## BaCaNb2O6 [No. 123]
PBE results
formation enthalpy: -2.78 eV atom⁻¹

## Zr2GeSiO8 [No. 82], -3% [100] uniaxial strain, lateral dimensions fixed
LDA results
average nearest-neighbour interatomic distance: 1.763 Å
smallest first-neighbour distance of zirconium: 2.067 Å
maximum first-shell bond length around zirconium: 2.281 Å

## HfNbC2 [P-6m2]
PBEsol results
atomic volume: 12.0 Å^3/atom

## In4Se3S [P3m1], P3m1 order with 0% unlike pairs
PBE+D3(BJ) results
atomic volume: 28.2 Å^3/atom

## PbSiBi2 [No. 160], at 2 gigapascals
rVV10 results
atomic volume: 29.3 Å^3/atom

## rocksalt KBr [No. 225], at 1 gigapascals
PBE results
CBM effective mass: 0.37 m_0
measured: KBr (Fm-3m) at ambient pressure: electron mass = 0.7 m_e (polaron mass, cyclotron resonance)

## ordered Ge0.125Si0.875 [No. 160]
GFN1-xTB (tight binding) results
atomic volume: 22.2 Å^3/atom

## NbCoAl2 [No. 123], ↑↓↑↓ spin stacking of (100) planes
PBEsol results
DOS within ~0.4 eV of E_F: 0.800 states/eV per atom
maximum site-projected spin moment: 0.393 Bohr magnetons
energy relative to the ferromagnetically initialized state: 0.69 meV per Co atom

## Hf4SSe7 [P3m1], +1% biaxial strain in the (0001) plane
optB88-vdW results
calculated band-gap energy: 0.68 eV

## TlGaS2, two-dimensional structure, -1% in-plane biaxial strain
PBEsol results
remark: doubtful
conduction band minimum below the vacuum level: 5.23 eV

## Li2TaNbO6 [No. 38], (100) plane strained biaxially by +4.5%
PBE results
strain-induced change in total energy: 16.41 meV/atom
avg. in-plane stress (+ = tension): 4.008 GPa

## Ba2TaSnO6 [No. 123]
SevenNet-0 (machine-learned potential) results
formation enthalpy: -2.59 eV atom⁻¹

## ordered MoSe0.5S1.5, two-dimensional structure
PW91 results
CBM effective mass: 0.49 m_0

## CuO [No. 194], at 2.5 gigapascals
AM05 results
remark: doubtful
DOS within ~0.4 eV of E_F: 0.972 states/eV per atom

## InGaAlP3 [No. 8], (100) plane strained biaxially by +1.6%
PBEsol results
atomic volume: 22.3 Å^3/atom

## WC-type NbN
PBEsol results
crystal density: 8.380 g/cm3
average nearest-neighbour interatomic distance: 2.212 Å
lattice parameter along the a axis: 2.929 Å
length of lattice vector c: 2.851 Å
⟨d⟩ from the Nb site to its 6 NNs: 2.212 Å
measured: a = 2.95, c = 2.772 Å (WC type, N-deficient, NbN0.80-NbN0.90); NbN (phase not stated): density = 8.4 g/cm³ (298 K)

## ZnCdCuO3 [P4mm]
rev-vdW-DF2 results
total magnetic moment per atom: 0.02 μB per atom

## Sr2TaSnO6 [No. 123]
r2SCAN results
crystal density: 6.625 g/cm3
average nearest-neighbour interatomic distance: 2.183 Å
lattice parameter along the a axis: 5.912 Å
length of lattice vector c: 4.094 Å
⟨d⟩ from the Ta site to its 6 NNs: 1.993 Å

## CrZrHfN3 [No. 107]
PBEsol results
total magnetic moment per atom: 0.42 μB per atom

## SnSrTi2O6 [No. 123]
PBEsol results
crystal density: 5.562 g/cm3
average nearest-neighbour interatomic distance: 2.111 Å
lattice parameter along the a axis: 5.516 Å
length of lattice vector c: 3.906 Å
⟨d⟩ from the Sn site to its 12 NNs: 2.766 Å

## ordered Ge0.5Si0.5O2 [No. 13], (001) plane strained biaxially by +2%
PET-OMAD-S (machine-learned potential) results
atomic volume: 8.7 Å^3/atom

## ZB InP
PBE+D3(BJ) results
G_VRH: 31.78 GPa
E_VRH: 82.15 GPa
stiffness matrix element C11: 92.95 GPa
stiffness matrix element C12: 52.45 GPa
stiffness matrix element C44: 42.99 GPa
measured: shear modulus = 33 GPa, Young's modulus = 89 GPa, C11 = 101.1 GPa (zincblende, 300 K), C12 = 58 GPa (cubic, single crystal, 298 K), C44 = 45.6 GPa (zincblende, 300 K)

## ScBi [No. 225]
LDA results
DOS within ~0.2 eV of E_F: 0.200 states/eV per atom
mean Fermi velocity ⟨v_F⟩: 6.461 10⁵ m/s
G_VRH: 35.63 GPa
E_VRH: 91.44 GPa
stiffness matrix element C11: 164.4 GPa
stiffness matrix element C12: 23.28 GPa

## Sc2LuAlO6 [No. 146]
PBE results
atomic volume: 11.4 Å^3/atom